{"compound": "cubic GeTe(100) deposited on cubic SiGe(110)", "method": "r²SCAN+rVV10", "work of separation [J/m²]": 1.33, "shortest distance across [Å]": 2.39, "interface dipole [eV]": -0.20}
{"compound": "tetragonal Ti2N(110) deposited on β′-TaRu(101)", "method": "r²SCAN+rVV10", "work of separation [J/m²]": 4.12, "shortest distance across [Å]": 2.37, "contact potential [eV]": -1.22}
{"compound": "γ-Bi2MoO6(110) deposited on tetragonal MgH2(100)", "method": "r²SCAN+rVV10", "work of separation [J/m²]": 0.71, "shortest distance across [Å]": 1.94}
{"compound": "P63/m Ti3Se4(10-10) on F-43m CdSe(110)", "method": "r²SCAN+rVV10", "remark": "this method failed a lab check: work of separation", "work of separation [J/m²]": 0.82}
{"compound": "P-4m2 Ga2AsP(112) [zincblende (110)] on P63/mmc MoS2(0001)", "method": "r²SCAN+rVV10", "work of separation [J/m²]": 0.26, "shortest distance across [Å]": 3.43, "interface dipole [eV]": -0.12}
{"compound": "cubic RbCl(100) deposited on orthorhombic RbO(011)", "method": "r²SCAN+rVV10", "work of separation [J/m²]": 0.27, "shortest distance across [Å]": 3.12, "interface dipole [eV]": 0.60}
{"compound": "rhombohedral MoS2(0001) deposited on cubic BaF2(111)", "method": "r²SCAN+rVV10", "work of separation [J/m²]": 0.26, "shortest distance across [Å]": 2.93, "interface dipole [eV]": 0.11}
{"compound": "hexagonal Li3P(0001) deposited on rhombohedral YOF(0001)", "method": "r²SCAN+rVV10", "work of separation [J/m²]": 0.51, "shortest distance across [Å]": 1.94, "interface dipole [eV]": 0.07}